Simulation summary

Q: What does PBE give for AlB5N6 in P3m1 (+1% uniaxial strain along [1-100])?
A: The lattice parameter a is 2.672 Å, the cell length c is 13.20 Å, the mass per unit volume is 3.377 g/cm³, the avg. NN distance r_NN is 1.582 Å, the minimum first-shell coordination distance d_min of Al is 1.744 Å and the maximum distance from Al to its first-shell neighbors is 1.909 Å.

Task: estimate the PBE result for SrPbTi2O6 in Pmm2 (external pressure of 12 GPa).
Answer: lattice parameter a 3.871 Å, lattice parameter b 7.749 Å, cell length c 3.894 Å, mass per unit volume 6.918 g/cm³, avg. NN distance r_NN 2.049 Å and minimum first-shell coordination distance d_min of Ti 1.865 Å

Q: What does PBEsol give for VTaO4 in Cmmm (external pressure of 10 GPa)?
A: The lattice parameter a is 6.475 Å, the lattice parameter b is 6.555 Å, the cell length c is 2.959 Å, the mass per unit volume is 7.824 g/cm³, the avg. NN distance r_NN is 1.955 Å and the minimum first-shell coordination distance d_min of Ta is 1.963 Å.

Task: estimate the PBE+U result for AgNiPO4 in Pnma.
Answer: lattice parameter a 8.997 Å, lattice parameter b 6.809 Å and cell length c 5.193 Å